r2SCAN ΔSCF on r2SCAN+rVV10 geometries run on bare Ir(111), surface Ir atom (bonded to 9 Ir, and to I of the adsorbate; level with the adsorbate-free surface's top heavy atom; one of 5 alike) beside intact adsorbed TiI4, coverage 0.98 per nm² (remark: its lab check passed, but had no case like this; partly dissociated, with a bond stretched by over 18%; at best metastable, as a reacted form is lower) finished: binding energy of the Ir 4f7/2 photoemission line (zero at the Fermi level, calibrated using one measured line) = 60.47 eV, Ir 4f7/2 CLS relative to the substrate component = -0.34 eV, initial-state component of the Ir 4f7/2 binding energy shift with respect to the substrate line = -0.39 eV, final-state contribution to the Ir 4f7/2 core-level shift relative to the substrate peak = 0.05 eV